Simulation summary

rhombohedral CsGeH3 (space group #160) was studied in r²SCAN+rVV10, where its net magnetization equals 0.0 μB per atom.
Within r²SCAN+rVV10, tetragonal ZnBeS2 (space group #115) is found to have a net magnetization of 0.0 μB per atom.
Within PBEsol, Ti7WN8 (space group Fm-3m) is found to have a net magnetization of 0.0 μB per atom.
rhombohedral Bi2Ir2Te3 (space group #166) was studied in r²SCAN+D4, where its net magnetization equals 0.0 μB per atom.
Within r²SCAN+rVV10, orthorhombic Sr11GaSb9 (space group #45) is found to have a net magnetization of 0.0 μB per atom.
Within r2SCAN, monoclinic Ra4Ba2Hf5TiO18 (space group #12) is found to have a net magnetization of 0.0 μB per atom.
SiS2 (space group I4122) was studied in HSE06, where its net magnetization equals 0.0 μB per atom.
Within r2SCAN, monoclinic Sm3NbO7 (space group #14) (remark: 4f moments left out) is found to have a net magnetization of 0.0 μB per atom.